Simulation summary

| Formula | Space group | Method | Net moment [μB/atom] |
|---|---|---|---|
| Cu(PF6)F | Imma | r2SCAN+U | 0.00 |
| CrMnRh6 | P4/mmm | r²SCAN | 0.00 |
| MnAl2I8 | C2/m | r2SCAN+U+rVV10 | 0.00 |
| Li3V5O10 | P-1 | r2SCAN+U | 0.00 |
| WNiIr2 | Pmmm | r²SCAN | 0.11 |
| Rb3NaCr2Br9 | P-3m1 | r2SCAN+U+rVV10 | 0.47 |
| C6H4Cl2CuN2S | P21/m | r2SCAN+rVV10 | 0.00 |
| TaV2Sn | Ama2 | r²SCAN | 0.23 |
| NaNiIrO4 | Imma | r2SCAN+U | 0.00 |
| CaLaMnNbO6 | Pc | r2SCAN+U | 0.00 |
| RuPt3 | P4/mmm | r²SCAN | 0.00 |
| Sr2Rh3Ir | R-3m | r²SCAN | 0.14 |
| Tl2USbTe4 | P2/m | r2SCAN+rVV10 | 0.00 |
| Rb2Pu2TiS6 | C2/m | r2SCAN+rVV10 | 0.91 |
| BaMn(PO4)ClF | P21/c | r2SCAN+U | 0.00 |
| FeIn2SbO7 | Imma | r2SCAN+U | 0.00 |